{"compound": "rhombohedral potassium silver arsenide (K3Ag3As2)", "space_group": "R-3m", "method": "DFT (PBEsol)", "formation energy from the elements [eV per atom]": -0.33}
{"compound": "monoclinic C2H4O2SSe", "space_group": "Pc", "system": "under 4.5 GPa pressure", "method": "PET-OMat-S+D3(BJ) (machine-learned potential)", "remark": "without LO-TO splitting", "maximum zone-center phonon frequency (no LO-TO splitting) [cm-1]": 3169}
{"compound": "tetragonal intermetallic VRh8", "space_group": "I4/mmm", "system": "under 3 GPa pressure", "method": "TASK", "DOS near EF (about ±0.2 eV) [states/eV per atom]": 0.967}
{"compound": "Ta2Nb4As3Sb3", "space_group": "Cm", "method": "PET-OMAD-S (machine-learned potential)", "Voigt–Reuss–Hill shear modulus [GPa]": 71.12, "isotropic Young's modulus in the Voigt–Reuss–Hill (VRH) scheme [GPa]": 184.3, "Hill-averaged Poisson ratio": 0.296, "longitudinal sound velocity vl (polycrystalline) [km/s]": 5.041, "speed of sound (shear waves, polycrystal) [km/s]": 2.715, "elastic Debye temperature θD [K]": 338.3}
{"compound": "rhombohedral intermetallic CuIn2Bi", "space_group": "R3m", "system": "+2.4% (0001) biaxial strain", "method": "r2SCAN meta-GGA", "(0001) out-of-plane strain [%]": -2.655}
{"compound": "orthorhombic plutonium ruthenium boride (PuRuB4)", "space_group": "Cmmm", "system": "[010] axis strained uniaxially by +3%", "method": "DFT (PBEsol)", "remark": "not the ground state", "computed Eg [eV]": 0.00}
{"compound": "rhombohedral manganese mercury telluride (MnHgTe2)", "space_group": "R-3m", "system": "up-up-down-down magnetic structure", "method": "DFT (PBEsol)", "DOS near EF (about ±0.4 eV) [states/eV per atom]": 0.598, "largest local spin magnetic moment μ_spin [Bohr magnetons]": 2.965}
{"compound": "orthorhombic magnesium titanium oxide (MgTi2O4)", "space_group": "Cmcm", "system": "+3% (001) biaxial strain, out-of-plane dimension fixed", "method": "DFT-LDA", "DOS near EF (about ±0.4 eV) [states/eV per atom]": 0.469}
{"compound": "trigonal Cd4Zn2S3Te3", "space_group": "P3m1", "method": "SOGGA", "incompressibility [GPa]": 54}
{"compound": "rhombohedral intermetallic V2Cr3Fe", "space_group": "R-3m", "method": "MACE-MPA-0 (machine-learned potential)", "formation energy from the elements [eV per atom]": 0.05}
{"compound": "monoclinic In2AlGa2P4As", "space_group": "Cm", "method": "GLLB-SC", "computed minimum direct energy gap [eV]": 1.950}
{"compound": "trigonal intermetallic Y2Pt3PdAl2", "space_group": "P3m1", "system": "[0001] axis strained uniaxially by -1.5%", "method": "DFT (PBEsol)", "volume [A^3/atom]": 18.1}
{"compound": "tetragonal intermetallic Pu3Al", "space_group": "P4mm", "system": "+2.4% (001) biaxial strain", "method": "DFT (PBEsol)", "magnetization M [μB/atom]": 0.00}
{"compound": "rhombohedral CdIn2O4 (cadmium indium oxide)", "space_group": "R3m", "method": "SevenNet-0 (machine-learned potential)", "incompressibility [GPa]": 129}
{"compound": "tetragonal intermetallic Fe5RhPd2", "space_group": "I4/mmm", "method": "DFT (PBEsol)", "volume [A^3/atom]": 12.7}
{"compound": "rhombohedral SnSi7C3Ge5", "space_group": "R3m", "system": "+2.25% shear deformation between [1-100] and [11-20]", "method": "DFT (PBEsol)", "computed Eg [eV]": 0.00}